First-principles data

1. the gas-phase dissociation InMe2(OCH2CF3) → InMe(OCH2CF3) + CH3: PBE0-D3(BJ)//ωB97X-D3(BJ) (remark: not checked against measurements) BDE(0 K) 2.57 eV
2. gas-phase dissociation AlH3(SMe2) → AlH2(SMe2) + H: r²SCAN-D4//ωB97X-D3(BJ) (remark: not checked against measurements) BDE(0 K) 3.46 eV
3. gas-phase dissociation nBuNH2 → nBu + NH2, parent molecule: butylamine: r²SCAN-D4//ωB97X-D3(BJ) (remark: not checked against measurements) BDE(0 K) 3.25 eV
4. C2H5(g) dissociating to CH3(g) and CH2(g), parent molecule: ethyl radical: B2GP-PLYP-D3(BJ)//ωB97X-D3(BJ) (remark: not checked against measurements) BDE(0 K) 4.18 eV